DFT results

With HSE06, we obtain for a P atom occupying a S lattice site (P_S) in Sc3Te2S2 (space group P-1, triclinic) (1/10 substitution) (remark: doubtful: it includes the strain energy of another functional's geometry) an energy of substitution of 0.86 eV.
Calculations on a Co atom occupying a Pd lattice site (Co_Pd) (site 1 of 4) in Pd-Au-Zn compound Pd9Au2Zn (space group P4/mmm, tetragonal) (1/18 substitution) with PBEsol yield an energy of substitution of 0.52 eV.
Calculations on a Te atom occupying a Cl lattice site (Te_Cl) in Na2H4BO4Cl (space group P4/nmm, tetragonal) (1/4 substitution) with HSE06 (remark: doubtful: it includes the strain energy of another functional's geometry) yield an energy of substitution of 4.23 eV.
With r²SCAN, we obtain for an In atom occupying a Ga lattice site (In_Ga) (site 1 of 4) in La-Ag-Ga compound La2AgGa10 (space group C2/m, monoclinic) (1/40 substitution) an energy of substitution of 0.29 eV.
With r2SCAN+D3(BJ), we obtain for Sn substituting for In in InAlBP3 (space group Pmn21) (1 in 4) (remark: doubtful) an energy of substitution of 1.17 eV.
Calculations on As substituting for Sn (site 2 of 2) in Sn3Te4 (space group R-3m) (1 in 12) with BEEF-vdW (remark: doubtful: it includes the strain energy of another functional's geometry) yield an energy of substitution of 0.63 eV.
Calculations on a Cd atom occupying an Ag lattice site (Cd_Ag) in AgCrP2S6 (space group P2/c, monoclinic) (1/4 substitution) with HSE06 (remark: not the ground state; doubtful: it includes the strain energy of another functional's geometry) yield an energy of substitution of -0.10 eV.
Calculations on a Ga atom occupying a Sb lattice site (Ga_Sb) in palladium copper antimonide Pd5Cu2Sb (space group Fmmm, orthorhombic) (1/4 substitution) with PBEsol yield an energy of substitution of -0.23 eV.
Calculations on I substituting for Se (site 3 of 4) in 6R-TaSe2 (space group R3m) (1 in 16) with vdW-DF2 (remark: doubtful: it includes the strain energy of another functional's geometry) yield an energy of substitution of 0.11 eV.
Calculations on Sn substituting for Ga in LaZrNi4Ga2 (space group P-6m2) (1 in 8) with r²SCAN yield an energy of substitution of 0.37 eV.
With r²SCAN, we obtain for N substituting for O (3-fold site) in Na2CoSnO4 (space group P2/m) (1 in 16) an energy of substitution of 4.18 eV.
With r2SCAN+D3(BJ)-ATM, we obtain for a P atom occupying a S lattice site (P_S) (site 2 of 5) in Sn2Pt2S5Se3 (space group Pm, monoclinic) (1/10 substitution) an energy of substitution of 1.73 eV.
With r2SCAN+SOC, we obtain for an Ag atom occupying a Pt lattice site (Ag_Pt) in Ti2RhPtCu2Al2 (space group P-4m2, tetragonal) (1/4 substitution) an energy of substitution of 2.41 eV.
Calculations on a N atom occupying a C lattice site (N_C) (site 4 of 5) in GeC (space group P3m1, trigonal) (1/15 substitution) with MACE-MPA-0+D3(BJ) (machine-learned potential) yield an energy of substitution of -0.37 eV.
With HSE06, we obtain for a Re atom occupying a Ge lattice site (Re_Ge) in hafnium germanide Hf3Ge2 (space group P4/mbm, tetragonal) (1/12 substitution) an energy of substitution of 2.39 eV.
With r2SCAN+D3(BJ), we obtain for a Sn atom occupying an In lattice site (Sn_In) (14-fold site) in Ca-Mg-In compound Ca4MgIn3 (space group R-3m, rhombohedral) (1/12 substitution) an energy of substitution of -0.48 eV.